Calculations on the Ir_{i} defect in m-hafnia (net spin 1 μB at charge 0 and 0 μB at charge -1, in a metastable form at charge 0) with r²SCAN (remark: one charge is never the lowest (negative U); the carrier changes its orbital on the way; the host also self-traps holes; from an extrapolated curve; such barriers missed their lab check, and real ones can be far lower) yield a classical capture barrier from the configuration-coordinate curves (hole capture at charge -1) of 0.65 eV. With DD-r²SCAN, we obtain for the Os_{Al} defect in alpha-aluminum oxide (R-3c, No. 167) (net spin 1 μB at charge -4 and 2 μB at charge -5, in a metastable form at charge -4) (remark: one charge is never the lowest (negative U); the same atoms are lower as another defect; an unsure charge correction; such barriers missed their lab check, and real ones can be far lower) a classical capture barrier from the configuration-coordinate curves (electron capture at charge -4) of 0.02 eV and a Marcus capture barrier (electron capture at charge -4) of 0.05 eV. With HISS, we obtain for Ta on Si's site in β-Si3N4 (P63/m) (net spin 1 μB at charge -2 and 0 μB at charge -3) (remark: one vibration describes it poorly; the carrier changes its orbital on the way; such barriers missed their lab check, and real ones can be far lower) a classical capture barrier from the configuration-coordinate curves (electron capture at charge -2) of 0.76 eV and a Marcus capture barrier (electron capture at charge -2) of 0.19 eV. With HSE06, we obtain for K on Ga's site in wurtzite GaN (P63mc) (net spin 1 μB at charge -1 and 0 μB at charge -2) (remark: such barriers missed their lab check, and real ones can be far lower) a classical capture barrier from the configuration-coordinate curves (electron capture at charge -1) of 0.28 eV, a Marcus capture barrier (electron capture at charge -1) of 0.36 eV and a Marcus capture barrier (hole capture at charge -2) of 0.32 eV. Calculations on Ge on N's site in wurtzite AlN (P63mc) (net spin 2 μB at charge +3 and 3 μB at charge +2) with HISS (remark: one charge is never the lowest (negative U); a lower electronic state was found; one vibration describes it poorly; such barriers missed their lab check, and real ones can be far lower) yield a classical capture barrier from the configuration-coordinate curves (hole capture at charge +2) of 0.03 eV. Calculations on the Fe_{Si} defect in zinc blende Si0.5Ge0.5 (F-43m, No. 216) (an ordered alloy, net spin 5 μB at charge -1 and 4 μB at charge -2) with r²SCAN (remark: one charge would lose its carrier to a band; such barriers missed their lab check, and real ones can be far lower) yield a classical capture barrier from the configuration-coordinate curves (electron capture at charge -1) of 0.10 eV and a Marcus capture barrier (electron capture at charge -1) of 0.10 eV. With HSE06, we obtain for the Al_{Si}–V_{Si} pair in diamond cubic silicon (net spin 0 μB at charge +1 and 1 μB at charge 0) (remark: from an extrapolated curve; such barriers missed their lab check, and real ones can be far lower) a classical capture barrier from the configuration-coordinate curves (electron capture at charge +1) of 2.15 eV. Calculations on Rh on Si's site in 4H-SiC (P63mc) (on the hexagonal site of Si, net spin 1 μB at charge 0 and 2 μB at charge -1) with HISS (remark: from an extrapolated curve; such barriers missed their lab check, and real ones can be far lower) yield a classical capture barrier from the configuration-coordinate curves (electron capture at charge 0) of 0.62 eV.